First-principles data

WC predicts that the Ni-Cu-In compound Ni<sub>2</sub>CuIn (P4/mmm) has a computed band gap E<sub>g</sub> of 0.00 eV.
HSE06 predicts that Hf<sub>3</sub>Zr<sub>3</sub>PdSb<sub>2</sub> (hafnium zirconium palladium antimonide) (P-62m) (+1.5% isotropic strain within the (0001) plane) has a computed band gap E<sub>g</sub> of 0.00 eV.
HSE06 gives tetragonal BaCuCrAs2 (I-4m2, tetragonal) (parallel (FM) spin order) a computed band gap E<sub>g</sub> of 0.00 eV.
PBEsol predicts that the V-Cr compound VCr<sub>7</sub> (I4/mmm) has a computed band gap E<sub>g</sub> of 0.00 eV.